Computed values

* a regular Hf atom (as a self-trapping site) near the interface of HfO2/nitrided SiO2 on Si(001), 0.5 Å into the amorphous SiO2 from interface 3, the second interface of SiO2 with HfO2, at a site bonded to 2 N + 3 O, Fermi level at the VBM of Si: HISS (remark: one site in one model; not checked against measurements) energy to form charge state 0 from the neutral as-built site 0.00 eV